At the TASK on r2SCAN geometries level, InGaZnO4 (space group R3m) with 6.25% Sb substitution on the Zn sublattice (7.7×10²⁰ cm⁻³) (non-SOC calculation, crystal with distinct Ga and Zn layers, ordered array of charge-neutral dopants, local symmetry Cs, undoped lattice constants from r2SCAN) (remark: not checked against measurements) shows an rms electron–impurity matrix element times supercell volume at momentum transfer 0.60 Å⁻¹, 1.09 eV from the band edge of 140 eV Å³. According to TASK on r2SCAN geometries, 3C-SiC (F-43m) with N on 3.12% of the C sites (1.5×10²¹ cm⁻³) (periodic array of neutral dopants, at the undoped r2SCAN lattice, no spin-orbit coupling) (remark: not checked against measurements) has an rms electron–impurity matrix element times supercell volume at momentum transfer 1.44 Å⁻¹, 0.00 eV from the band edge of 40 eV Å³. At the TASK on r2SCAN geometries level, GaAs (F-43m) with Sn on 6.25% of the Ga sites (1.4×10²¹ cm⁻³) (periodic array of neutral dopants, at the undoped r2SCAN lattice, no spin-orbit coupling) (remark: not checked against measurements) shows an rms electron–impurity matrix element times supercell volume at momentum transfer 1.11 Å⁻¹, 0.41 eV from the band edge of 66 eV Å³. According to LAK on r2SCAN geometries, β-Ga2O3 (C2/m) with Ce on 4.17% of the Ga sites (1.6×10²¹ cm⁻³) (periodic array of neutral dopants, site beside 6 O, at the undoped r2SCAN lattice, site symmetry m, no spin-orbit coupling) (remark: not checked against measurements; dopant states pin the Fermi level, so the carrier count is an estimate) has an rms electron–impurity matrix element times supercell volume at momentum transfer 0.67 Å⁻¹, 1.21 eV from the band edge of 41 eV Å³. According to TASK on r2SCAN geometries, Zn-site-doped ZnO (P63mc, [Ga]/([Ga]+[Zn]) = 6.25%, N_Ga = 2.6×10²¹ cm⁻³) (regularly spaced neutral dopants, constrained to the pristine r2SCAN cell, no SO coupling) (remark: not checked against measurements) has an rms electron–impurity matrix element times supercell volume at momentum transfer 0.60 Å⁻¹, 1.05 eV from the band edge of 52 eV Å³. At the LAK on r2SCAN geometries level, SnO2 (P42/mnm) heavily doped with S to 1.7×10²¹ cm⁻³ (3.12% substitution of O) (periodic array of neutral dopants, at the undoped r2SCAN lattice, site symmetry m, no spin-orbit coupling) (remark: not checked against measurements; another form is close in energy, and other methods may prefer it) shows an rms electron–impurity matrix element times supercell volume at momentum transfer 0.82 Å⁻¹, 1.90 eV from the band edge of 8 eV Å³. At the TASK on r2SCAN geometries level, the 3C polytype of SiC (F-43m) with nitrogen substituting for 3.7% of the carbon at a dopant density of 1.8×10²¹ cm⁻³ (regularly spaced neutral dopants, constrained to the pristine r2SCAN cell, no SO coupling) (remark: not checked against measurements) shows an rms electron–impurity matrix element times supercell volume at momentum transfer 0.96 Å⁻¹, 0.89 eV from the band edge of 30 eV Å³. According to HSE06 on r2SCAN geometries, Ge-substituted beta-Ga2O3 (C2/m, Ga-site fraction 2.5%, dopant concentration 9.5×10²⁰ cm⁻³) (charge-neutral periodic doping, site bonded to 4 oxygen atoms, cell fixed to the undoped r2SCAN lattice, dopant site symmetry m, no spin-orbit interaction) (remark: not checked against measurements; another form is close in energy, and other methods may prefer it) has an rms electron–impurity matrix element times supercell volume at momentum transfer 0.67 Å⁻¹, 1.19 eV from the band edge of 87 eV Å³. According to LAK on r2SCAN geometries, H-substituted beta-Ga2O3 (C2/m, O-site fraction 1.11%, dopant concentration 6.3×10²⁰ cm⁻³) (neutral dopant in a periodic supercell, site coordinated by 3 Ga (1 tetrahedral), undoped r2SCAN lattice parameters, Cs site symmetry, without SOC) (remark: not checked against measurements; another form is close in energy, and other methods may prefer it) has an rms electron–impurity matrix element times supercell volume at momentum transfer 0.56 Å⁻¹, 0.92 eV from the band edge of 160 eV Å³. According to TASK on r2SCAN geometries, c-Ge (Fd-3m) at a substitutional Si doping level of 2.0×10²⁰ cm⁻³ (atomic fraction 0.463%) (periodic arrangement of neutral dopant atoms, undoped bulk r2SCAN cell dimensions, without spin-orbit coupling, E_CBM evaluated at L) (remark: not checked against measurements) has an rms electron–impurity matrix element times supercell volume at momentum transfer 1.11 Å⁻¹, 0.03 eV from the band edge of 26 eV Å³. According to TASK on r2SCAN geometries, ZnO (P63mc) with Al on 1.39% of the Zn sites (5.9×10²⁰ cm⁻³) (periodic array of neutral dopants, at the undoped r2SCAN lattice, no spin-orbit coupling) (remark: not checked against measurements) has an rms electron–impurity matrix element times supercell volume at momentum transfer 0.40 Å⁻¹, 0.54 eV from the band edge of 50 eV Å³. According to TASK on r2SCAN geometries, Sb-substituted SiGe (F-43m, 3.7% Sb occupancy on the Ge site, 8.7×10²⁰ cm⁻³) (ordered alloy supercell, periodic charge-neutral doping, pristine r2SCAN lattice constants, SOC not included) (remark: not checked against measurements) has an rms electron–impurity matrix element times supercell volume at momentum transfer 1.07 Å⁻¹, 0.12 eV from the band edge of 25 eV Å³. At the LAK on r2SCAN geometries level, 3C-SiC (F-43m) with N on 1.56% of the C sites (7.6×10²⁰ cm⁻³) (periodic array of neutral dopants, at the undoped r2SCAN lattice, no spin-orbit coupling) (remark: not checked against measurements) shows an rms electron–impurity matrix element times supercell volume at momentum transfer 1.44 Å⁻¹, 0.00 eV from the band edge of 56 eV Å³. At the TASK on r2SCAN geometries level, β-Ga2O3 (C2/m) with Mo on 8.33% of the Ga sites (3.2×10²¹ cm⁻³) (periodic array of neutral dopants, site beside 6 O, at the undoped r2SCAN lattice, no spin-orbit coupling) (remark: not checked against measurements) shows an rms electron–impurity matrix element times supercell volume at momentum transfer 0.87 Å⁻¹, 1.74 eV from the band edge of 27 eV Å³. At the r2SCAN level, Ta-doped InGaZnO4 (R3m, 25% of Zn sites substituted, 3.1×10²¹ cm⁻³) (non-SOC calculation, crystal with distinct Ga and Zn layers, ordered array of charge-neutral dopants, local symmetry Cs, undoped lattice constants from r2SCAN) (remark: not checked against measurements; another form is close in energy, and other methods may prefer it) shows an rms electron–impurity matrix element times supercell volume at momentum transfer 1.12 Å⁻¹, 2.69 eV from the band edge of 39 eV Å³. According to TASK on r2SCAN geometries, Si3Ge (P-4m2) with Sn on 12.5% of the Ge sites (1.5×10²¹ cm⁻³) (ordered alloy, periodic array of neutral dopants, at the undoped r2SCAN lattice, no spin-orbit coupling) (remark: not checked against measurements) has an rms electron–impurity matrix element times supercell volume at momentum transfer 1.14 Å⁻¹, 0.20 eV from the band edge of 10 eV Å³.